At the PBEsol0 level, Rb4STe (space group R-3m) shows a mean atomic volume of 43.6 Å^3/atom.